Calculated properties

Compound & Case & Functional & Remark & out-of-plane IR intensity per cell [km/mol] \\
\hline
SiO2(101) (α-cristobalite, 4.9 single silanols/nm²) & band of the O-H stretch of weakly hydrogen-bonded OH bonded to Si (one mode per cell) at the reacting site before the step O-HfCl3* + NH3 → O-HfCl2(NH2)* + HCl (earlier: HfCl4 binds at O-H and loses Cl as HCl), A_cell = 1.6 nm² & GGA-PBEsol & not checked against measurements & 1.2 \\